| Crystal | Symmetry | Case | Functional | Remark | Result |
|---|---|---|---|---|---|
| BaCuSe2 | P4/nmm | - | HSE06 | - | density of states N(E) averaged over approximately EF ± 0.2 eV 0.249 states/eV per atom |
| Pd7V (100) surface | I4/mmm | 7.7 Å thick | PBEsol | - | density of states N(E) averaged over approximately EF ± 0.2 eV 0.931 states/eV per atom |
| Al2Ba2Zn (010) surface | Immm | 13.7 Å thick | HISS+SOC | - | density of states N(E) averaged over approximately EF ± 0.2 eV 0.600 states/eV per atom |
| Al5Co4V | P4/mmm | - | PBEsol | - | density of states N(E) averaged over approximately EF ± 0.2 eV 0.479 states/eV per atom; Voigt–Reuss–Hill shear modulus 115.0 GPa; Hill-averaged Young's modulus 284.9 GPa; C11 314.4 GPa; C12 108.0 GPa; C13 133.3 GPa |
| AlPt2SiZn4 (11-20) surface | P-6m2 | 6.3 Å thick | EV93 | - | density of states N(E) averaged over approximately EF ± 0.2 eV 0.362 states/eV per atom |
| As2CuLu (100) surface | P4/nmm | 9.5 Å thick | vdW-DF | - | density of states N(E) averaged over approximately EF ± 0.2 eV 0.338 states/eV per atom |
| Co4Cu3 (11-20) surface | R-3m | 3.7 Å thick | PBEsol | - | density of states N(E) averaged over approximately EF ± 0.2 eV 0.850 states/eV per atom; spin polarisation in the vicinity of the Fermi level -61.21 %; largest local spin magnetic moment μ_spin 1.885 μ_B |
| Al2CaPd4Y (11-20) surface | P-6m2 | 4.3 Å thick | HSE12s | doubtful | density of states N(E) averaged over approximately EF ± 0.2 eV 0.501 states/eV per atom |